First-principles data

At the DD-PBE0 on HSE06 geometries level, Zn on Al's site next to Zn on Al's site in wurtzite AlN in P63mc (charge +1, spin 3/2, about Cs symmetry, nucleus: Al with 4 N at 1.87 to 1.91 Å, 1.91 Å from the atom with the most spin, mean of 2 alike, the higher in isotropic coupling's size of 2 such) (remark: the isotropic part lacks core polarization) shows a ²⁷Al isotropic hyperfine coupling constant of -8.13 MHz and an axial part b of the aluminum-27 hyperfine interaction (A∥ = A_iso + 2b) of 0.42 MHz. At the HSE06 level, a Zn–Y defect pair (Zn_Al–Y_Al) in alpha-Al₂O₃ (charge +1, spin 1, about C1 symmetry, nucleus: Al with 6 O at 1.83 to 2.01 Å, 1.89 Å from the atom with the most spin) (remark: the isotropic part lacks core polarization) shows a ²⁷Al isotropic hyperfine coupling constant of -12.7 MHz and an axial part b of the aluminum-27 hyperfine interaction (A∥ = A_iso + 2b) of 0.59 MHz.